{"compound": "Zn6MnO8", "space_group": "Fm-3m", "method": "B3LYP", "maximum atom-resolved spin moment [μ_B]": 2.931}
{"compound": "HfCrRuAl", "space_group": "F-43m, No. 216", "system": "up-up-down-down spin configuration", "method": "SCAN+rVV10", "maximum atom-resolved spin moment [μ_B]": 2.840, "ΔE relative to the FM-initialised state [meV per Cr atom]": 213.3}
{"compound": "CsUCuSe3", "space_group": "Cmcm, No. 63", "system": "+1.5% equibiaxial strain in (100)", "method": "r²SCAN", "maximum atom-resolved spin moment [μ_B]": 2.121}
{"compound": "CsVS2O8", "space_group": "C2/m, No. 12", "method": "r²SCAN", "maximum atom-resolved spin moment [μ_B]": 1.861}
{"compound": "CrO", "space_group": "P42/mmc", "system": "-0.8% biaxial strain in the (001) plane", "method": "TASK", "maximum atom-resolved spin moment [μ_B]": 3.555}
{"compound": "Hf3Cr2C4N", "space_group": "R3m", "method": "HSE", "maximum atom-resolved spin moment [μ_B]": 2.478}
{"compound": "MnS", "space_group": "P63/mmc, No. 194", "method": "HSE", "remark": "not the ground state", "maximum atom-resolved spin moment [μ_B]": 3.933, "experiment": "MnS (α, Fm-3m): ordered moment 5 μB (for Mn, low temperature, neutron diffraction)"}
{"compound": "MgVO3", "space_group": "Cmcm, No. 63", "system": "-2% equibiaxial strain in (010)", "method": "HSE", "maximum atom-resolved spin moment [μ_B]": 0.716, "median optical excitation energy [eV]": 9.953}
{"compound": "Cu3Au-type MnPt3", "system": "up-up-down-down spin configuration", "method": "BEEF-vdW", "maximum atom-resolved spin moment [μ_B]": 3.897, "experiment": "MnPt3 (Cu3Au type, Pm-3m): ordered moment 3.6 μB (for Mn, 77 K, neutron diffraction and magnetization)"}
{"compound": "Cs3RbIr2Cl2Br10", "space_group": "Pmm2, No. 25", "method": "HSE12", "maximum atom-resolved spin moment [μ_B]": 0.769}
{"compound": "Cs2RuI6", "space_group": "Fm-3m", "system": "on the lattice of Rb2RuI6", "method": "MS2", "maximum atom-resolved spin moment [μ_B]": 1.360}
{"compound": "Sc2ZrCo3", "space_group": "P4/mmm", "method": "HSE", "maximum atom-resolved spin moment [μ_B]": 1.433}